First-principles data

CsHO (space group Cmc21), ε_biax = +3% in the (001) plane, all other strains zero by DFT (r2SCAN) -> lowest zone-centre optic mode frequency (negative when imaginary) 44.91 1/cm, mean electronic dielectric constant ε∞ 2.671, static refractive index n(0) averaged over directions 1.634